Simulation summary

HfB2 [P6/mmm], La on Hf's site
functional: r²SCAN
remark: not checked against measurements; may not be converged with the cell's size
dissolution energy of La with elemental bulk La and Hf as reference states: 4.80 eV

a 5-atom Pd cluster on Pt(111), lowest heaped or upright form
functional: r2SCAN+rVV10
remark: the program warned about an electronic state
minimum Pd–Pd distance within the cluster: 2.60 Å
shortest distance to a surface Pt atom: 2.59 Å
Bader charge transfer from the cluster to the support (positive when the cluster loses electrons): 0.34 e
Hirshfeld-partitioned net spin moment on the supported cluster: 0.0 Bohr magnetons
E_adh, frozen free-cluster reference (positive = bound): 9.83 eV